Computed values

We ran HSE06 hybrid DFT on SnTi3O8 (P2, #3) and found that its calculated band gap is 4.01 eV.

We ran r2SCAN meta-GGA on Ga6NbZr (P4/mmm, #123) and found that its calculated band gap is 0.00 eV.